Computed values

compound	system	method	remark	result
reaction Rh(cod)(Cp)* + O* → Rh(cyclo[CCHCHCHCH])(cod)* + OH* on Rh(111) precovered with 7.6 O per nm²	1.57 nm² cell, cod: 1,5-cyclooctadiene	rev-vdW-DF2	this method missed its lab check on clean surfaces' barriers; the layer rearranges into a higher form than its reference, and a lower one may exist; the search may have missed a lower arrangement of the layer	E_act vs. separately adsorbed reactants 0.52 eV
Ge(111), with one H on each top Ge atom	etch step (*Ge)3GeH + H2O(g) → (*Ge)3Ge(OH) + H2(g) (H2O replacing H), 1.25 nm² cell	transition-state theory on rev-vdW-DF2//r2SCAN+rVV10	r2SCAN+rVV10 missed its lab check on barriers	log10 reaction rate (s⁻¹ per free site, from gas, 1 Torr, 25 °C) -21.0; log10 reaction rate (s⁻¹ per free site, from gas, 1 Torr, 250 °C) -10.8; log10 reaction rate (s⁻¹ per free site, from gas, 1 Torr, 600 °C) -5.2; log10 of the rate constant in s⁻¹ for passage from the adsorbed state through the TS at 25 °C -14.8